Calculated properties

Crystal  Case  Theory  Remark  Result
non-crystalline InGaZnO4 formed by cooling at 3 kelvin per picosecond  O atom (bonded to 2 In and 2 Zn; 3.08 Å from the defect) at an O vacancy with one H 3.4 Å away (charge -1; as H on metal; the missing O was bonded to 2 Ga and 2 Zn; the metals nearest to the vacant site are Zn at 1.3 Å, Zn at 1.6 Å, Ga at 2.3 Å, In at 2.8 Å and Ga at 3.2 Å)  HSE06 on r2SCAN geometries  such values missed their lab check; a learned potential made the glass; it may ionize in a larger cell; metals trap two of the electrons, and in HSE06 such forms are almost never as stable as charge +1; the sign means little, as η is near 1  C_Q(¹⁷O) -2.75 MHz
a-InZnO (In:Zn = 5:1)  O atom (bonded to 4 In at 2.14 to 2.43 Å), pristine structure from quench run 7  r2SCAN  such values missed their lab check; a learned potential made the glass  C_Q(¹⁷O) -2.69 MHz; quadrupolar asymmetry parameter ηQ 0.76
amorphous multicomponent oxide with In, Ga and Zn cations in a mole ratio of 2:1:3  O atom (bonded to 1 In, 1 Ga and 2 Zn; 3.15 Å from the defect) at an O vacancy holding one H (charge -1; as H on metal; the missing O was bonded to 3 In and 1 Zn; nearest metals In at 2.0 Å, Zn at 2.4 Å, In at 2.4 Å, In at 2.5 Å and Zn at 2.9 Å)  HSE06 on r2SCAN geometries  such values missed their lab check; a learned potential made the glass; metals trap two of the electrons, and in HSE06 such forms are almost never as stable as charge +1; includes a lasting rearrangement of the glass  C_Q(¹⁷O) 2.76 MHz
amorphous multicomponent oxide with In, Ga and Zn cations in a mole ratio of 1:4:1  O atom (bonded to 1 In, 1 Ga and 1 Zn; 2.72 Å from the defect) at an O vacancy holding one H (charge +1; as H on metal; the missing O was bonded to 1 In and 2 Ga; nearest metals Ga at 2.0 Å, In at 2.1 Å, Ga at 2.2 Å, Ga at 3.1 Å and In at 3.6 Å)  HSE06 on r2SCAN geometries  such values missed their lab check; a learned potential made the glass  C_Q(¹⁷O) 6.00 MHz
a-InGaO (In:Ga = 2:1)  O atom (bonded to 4 In; 3.57 Å from the defect) at an O vacancy holding one H (charge +1; as H on metal; the missing O was bonded to 2 In and 2 Ga; nearest metals Ga at 1.8 Å, In at 2.2 Å, Ga at 2.3 Å, In at 2.4 Å and Ga at 3.4 Å)  HSE06 on r2SCAN geometries  such values missed their lab check; a learned potential made the glass; the structure isn't a minimum in HSE06  C_Q(¹⁷O) -2.92 MHz
amorphous Ga2O3  O atom (bonded to 3 Ga; 3.14 Å from the defect) at interstitial H (charge +1; as a hydroxyl; nearest metals Ga at 2.3 Å, Ga at 2.4 Å, Ga at 2.7 Å, Ga at 2.7 Å and Ga at 3.0 Å)  LAK on r2SCAN geometries  such values missed their lab check; a learned potential made the glass  C_Q(¹⁷O) 4.58 MHz
a-GaZnO (Ga:Zn = 2:1)  O atom (bonded to 2 Ga and 1 Zn; 3.85 Å from the defect) at an O vacancy (charge +2; the missing O was bonded to 2 Ga and 1 Zn; nearest metals Zn at 2.6 Å, Zn at 3.0 Å, Ga at 3.1 Å, Ga at 3.2 Å and Ga at 3.6 Å)  r2SCAN  such values missed their lab check; a learned potential made the glass  C_Q(¹⁷O) 5.54 MHz; quadrupolar asymmetry parameter ηQ 0.30
amorphous form of In2O3  O atom (bonded to 4 In; to 3 In without the defect; 2.81 Å from the defect) at two interstitial H from a split H2 (charge 0; as one H on metal and a hydroxyl; the metals nearest to either H are In at 1.7 Å, In at 2.7 Å, In at 2.8 Å, In at 2.9 Å and In at 3.2 Å)  LAK on r2SCAN geometries  such values missed their lab check; a learned potential made the glass; includes a lasting rearrangement of the glass; the sign means little, as η is near 1  C_Q(¹⁷O) 2.68 MHz
a-GaZnO (Ga:Zn = 5:1)  O atom (bonded to 3 Ga at 1.85 to 1.87 Å), pristine structure from quench run 6  HSE06 on r2SCAN geometries  such values missed their lab check; a learned potential made the glass  C_Q(¹⁷O) 4.85 MHz
amorphous In-Zn oxide (In:Zn = 1:2)  O atom (bonded to 3 Zn at 1.87 to 1.91 Å), defect-free, quenched sample 6  HSE06 on r2SCAN geometries  such values missed their lab check; a learned potential made the glass  C_Q(¹⁷O) 5.03 MHz
amorphous multicomponent oxide with In, Ga and Zn cations in a mole ratio of 1:1:2  O atom (bonded to 3 In and 1 Zn; 2.87 Å from the defect) at interstitial H (charge +1; as a hydroxyl; nearest metals Zn at 2.4 Å, In at 2.6 Å, In at 2.7 Å, Zn at 2.9 Å and Zn at 3.0 Å)  HSE06 on r2SCAN geometries  such values missed their lab check; a learned potential made the glass  C_Q(¹⁷O) -2.39 MHz
amorphous In-Ga oxide (In:Ga = 1:1)  O atom (bonded to 2 In and 1 Ga; 2.98 Å from the defect) at an O vacancy holding one H (charge -1; as H on metal; the missing O was bonded to 3 In and 1 Ga; nearest metals In at 1.6 Å, Ga at 1.7 Å, In at 2.4 Å, In at 2.4 Å and Ga at 3.6 Å)  r2SCAN  such values missed their lab check; a learned potential made the glass; metals trap two of the electrons, and in HSE06 such forms are almost never as stable as charge +1  C_Q(¹⁷O) 5.25 MHz; quadrupolar asymmetry parameter ηQ 0.60
a-InGaO (In:Ga = 1:5)  O atom (neighbours Ga at 1.75 Å (which has 4 O), Ga at 1.76 Å (4 O); 1.56 Å from the defect) at an O vacancy (charge +2; the missing O was bonded to 2 Ga; nearest metals Ga at 2.7 Å, Ga at 2.7 Å, Ga at 2.9 Å, Ga at 2.9 Å and Ga at 3.4 Å)  LAK on r2SCAN geometries  such values missed their lab check; a learned potential made the glass; includes a lasting rearrangement of the glass  C_Q(¹⁷O) 4.61 MHz; quadrupolar asymmetry parameter ηQ 0.55
amorphous multicomponent oxide with In, Ga and Zn cations in a mole ratio of 2:1:2  O atom (bonded to 1 Ga and 3 Zn at 1.90 to 2.05 Å), pristine structure from quench run 5  HSE06 on r2SCAN geometries  such values missed their lab check; a learned potential made the glass  C_Q(¹⁷O) 3.15 MHz
a-GaZnO (Ga:Zn = 1:5)  O atom (neighbours Ga at 1.83 Å (which has 4 O), Zn at 1.92 Å (4 O), Zn at 2.03 Å (4 O), Zn at 2.14 Å (3 O); 2.46 Å from the defect) at an O vacancy (charge 0; the missing O was bonded to 1 Ga and 2 Zn; nearest metals Zn at 1.6 Å, Zn at 1.6 Å, Ga at 2.4 Å, Zn at 2.7 Å and Zn at 2.8 Å)  HSE06 on r2SCAN geometries  such values missed their lab check; a learned potential made the glass  C_Q(¹⁷O) -3.20 MHz; quadrupolar asymmetry parameter ηQ 0.31
amorphous multicomponent oxide with In, Ga and Zn cations in a mole ratio of 4:1:1  O atom (bonded to 2 In and 2 Ga; 2.88 Å from the defect) at interstitial H (charge -1; as a hydroxyl; nearest metals Zn at 2.4 Å, In at 2.7 Å, In at 3.1 Å, Ga at 3.1 Å and Ga at 3.2 Å)  LAK on r2SCAN geometries  such values missed their lab check; a learned potential made the glass; it may ionize in a larger cell; metals trap two of the electrons, and in HSE06 such forms are almost never as stable as charge +1; includes a lasting rearrangement of the glass  C_Q(¹⁷O) -3.32 MHz
amorphous In-Ga oxide (In:Ga = 3:1)  O atom (bonded to 2 In and 2 Ga; 2.99 Å from the defect) at an O vacancy holding two H (charge 0; as two H on metals; the missing O was bonded to 2 In and 2 Ga; nearest metals Ga at 1.8 Å, In at 2.3 Å, Ga at 2.5 Å, In at 2.6 Å and Ga at 3.5 Å)  LAK on r2SCAN geometries  such values missed their lab check; a learned potential made the glass  C_Q(¹⁷O) 3.02 MHz
amorphous In-Ga-Zn oxide (In:Ga:Zn = 3:1:1)  O atom (bonded to 3 In and 1 Ga; 2.88 Å from the defect) at interstitial H (charge -1; as H on metal; nearest metals Ga at 1.8 Å, In at 1.9 Å, Zn at 3.0 Å, In at 3.4 Å and In at 3.4 Å)  r2SCAN  such values missed their lab check; a learned potential made the glass; usually not the lowest form at this charge  C_Q(¹⁷O) -1.72 MHz; quadrupolar asymmetry parameter ηQ 0.38
a-InGaO (In:Ga = 1:2)  O atom (bonded to 1 In and 2 Ga; 3.75 Å from the defect) at interstitial H (charge -1; as H on metal; nearest metals Ga at 1.7 Å, Ga at 1.9 Å, In at 3.3 Å, Ga at 3.4 Å and Ga at 3.4 Å)  LAK on r2SCAN geometries  such values missed their lab check; a learned potential made the glass; usually not the lowest form at this charge  C_Q(¹⁷O) 4.44 MHz
amorphous multicomponent oxide with In, Ga and Zn cations in a mole ratio of 2:3:1  O atom (bonded to 1 Ga and 2 Zn; 2.59 Å from the defect) at an O vacancy holding one H (charge -1; as H on metal; the missing O was bonded to 1 In and 2 Ga; nearest metals Ga at 1.7 Å, In at 1.8 Å, Ga at 2.1 Å, Ga at 3.0 Å and Ga at 3.5 Å)  r2SCAN  such values missed their lab check; a learned potential made the glass; the structure isn't a minimum in HSE06; metals trap two of the electrons, and in HSE06 such forms are almost never as stable as charge +1; includes a lasting rearrangement of the glass  C_Q(¹⁷O) 4.24 MHz; quadrupolar asymmetry parameter ηQ 0.79
amorphous multicomponent oxide with In, Ga and Zn cations in a mole ratio of 1:2:1  O atom (bonded to 1 In, 1 Ga and 2 Zn; 3.43 Å from the defect) at an O vacancy (charge +2; the missing O was bonded to 1 In, 1 Ga and 1 Zn; nearest metals Zn at 2.4 Å, Ga at 2.8 Å, In at 2.9 Å, Ga at 3.1 Å and Ga at 3.2 Å)  r2SCAN  such values missed their lab check; a learned potential made the glass  C_Q(¹⁷O) 4.08 MHz; quadrupolar asymmetry parameter ηQ 0.44
amorphous multicomponent oxide with In, Ga and Zn cations in a mole ratio of 3:1:2  O atom (bonded to 1 In, 1 Ga and 1 Zn; 1.72 Å from the defect) at an O vacancy holding two H (charge +2; as one H on metal and a hydroxyl; the missing O was bonded to 1 In and 2 Zn; nearest metals Zn at 1.9 Å, Zn at 2.0 Å, In at 2.1 Å, In at 3.3 Å and Ga at 3.4 Å)  LAK on r2SCAN geometries  such values missed their lab check; a learned potential made the glass; the sign means little, as η is near 1  C_Q(¹⁷O) 3.88 MHz
amorphous multicomponent oxide with In, Ga and Zn cations in a mole ratio of 5:1:6  O atom (bonded to 1 In, 1 Ga and 1 Zn at 1.84 to 2.15 Å), pristine structure from quench run 6  HSE06 on r2SCAN geometries  such values missed their lab check; a learned potential made the glass  C_Q(¹⁷O) 3.20 MHz
amorphous multicomponent oxide with In, Ga and Zn cations in a mole ratio of 3:2:1  O atom (bonded to 2 In and 1 Ga; 2.87 Å from the defect) at interstitial H (charge -1; as H on metal; nearest metals In at 1.9 Å, In at 1.9 Å, Zn at 2.3 Å, In at 2.7 Å and Ga at 3.3 Å)  HSE06 on r2SCAN geometries  such values missed their lab check; a learned potential made the glass; usually not the lowest form at this charge  C_Q(¹⁷O) 5.06 MHz
a-InZnO (In:Zn = 1:1)  O atom (bonded to 2 In and 3 Zn; 3.18 Å from the defect) at an O vacancy with one H 2.2 Å away (charge -1; as H on metal; the missing O was bonded to 2 In and 1 Zn; the metals nearest to the vacant site are In at 1.6 Å, In at 1.8 Å, Zn at 2.3 Å, In at 3.2 Å and In at 3.3 Å)  HSE06 on r2SCAN geometries  such values missed their lab check; a learned potential made the glass; the structure isn't a minimum in HSE06; it may ionize in a larger cell; metals trap two of the electrons, and in HSE06 such forms are almost never as stable as charge +1  C_Q(¹⁷O) -1.98 MHz
amorphous In-Ga-Zn oxide (In:Ga:Zn = 2:1:1)  O atom (bonded to 4 In; 3.46 Å from the defect) at interstitial H (charge -1; as a hydroxyl; nearest metals In at 2.4 Å, Ga at 2.5 Å, In at 2.8 Å, In at 2.8 Å and In at 3.2 Å)  HSE06 on r2SCAN geometries  such values missed their lab check; a learned potential made the glass; it may ionize in a larger cell; metals trap two of the electrons, and in HSE06 such forms are almost never as stable as charge +1; includes a lasting rearrangement of the glass  C_Q(¹⁷O) 2.55 MHz
a-GaZnO (Ga:Zn = 1:2)  O atom (bonded to 1 Ga and 2 Zn; 3.82 Å from the defect) at an O vacancy with one H 4.0 Å away (charge -1; as H on metal; the missing O was bonded to 1 Ga and 2 Zn; the metals nearest to the vacant site are Zn at 1.4 Å, Zn at 1.7 Å, Ga at 2.1 Å, Ga at 3.1 Å and Zn at 3.2 Å)  r2SCAN  such values missed their lab check; a learned potential made the glass; metals trap two of the electrons, and in HSE06 such forms are almost never as stable as charge +1  C_Q(¹⁷O) 4.47 MHz; quadrupolar asymmetry parameter ηQ 0.24
amorphous In-Ga-Zn oxide (In:Ga:Zn = 1:3:6)  O atom (bonded to 4 Zn; 3.72 Å from the defect) at an O vacancy holding two H (charge +2; as one H on metal and a hydroxyl; the missing O was bonded to 2 Ga and 1 Zn; nearest metals Ga at 1.8 Å, Ga at 1.9 Å, Zn at 2.6 Å, Zn at 3.2 Å and Ga at 3.4 Å)  LAK on r2SCAN geometries  such values missed their lab check; a learned potential made the glass  C_Q(¹⁷O) 1.32 MHz
amorphous multicomponent oxide with In, Ga and Zn cations in a mole ratio of 4:2:3  O atom (bonded to 3 In and 1 Zn; 3.17 Å from the defect) at an O vacancy holding one H (charge -1; as H on metal; the missing O was bonded to 1 In, 1 Ga and 2 Zn; nearest metals Ga at 1.7 Å, Zn at 1.9 Å, Zn at 1.9 Å, In at 2.6 Å and Ga at 3.2 Å)  r2SCAN  such values missed their lab check; a learned potential made the glass; metals trap two of the electrons, and in HSE06 such forms are almost never as stable as charge +1  C_Q(¹⁷O) 3.07 MHz; quadrupolar asymmetry parameter ηQ 0.51
a-InZnO (In:Zn = 1:5)  O atom (of a hydroxyl; neighbours Zn at 1.93 Å (which has 4 O), Zn at 1.97 Å (4 O); H at 0.982 Å; 0.98 Å from the defect) at interstitial H (charge +1; as a hydroxyl; nearest metals Zn at 2.4 Å, Zn at 2.6 Å, Zn at 2.6 Å, Zn at 2.8 Å and Zn at 2.9 Å)  LAK on r2SCAN geometries  such values missed their lab check; a learned potential made the glass; includes a lasting rearrangement of the glass; the sign means little, as η is near 1  C_Q(¹⁷O) -5.59 MHz; quadrupolar asymmetry parameter ηQ 1